Computed values

isolated TiO2(101) slab of 6 cation layers cleaved from bulk anatase (I41/amd), 2×1 cell, bare faces, 1 strontium in place of titanium and 1 oxygen vacancy per 39 Å² cell, dopants in the middle layers by r2SCAN on r2SCAN+rVV10 geometries (remark: not checked against measurements) => solution energy (taking up rock-salt SrO and giving off rutile TiO2) 1.338 eV per Sr, absolute change on doping in the vacuum-level difference between the two faces 0.43 eV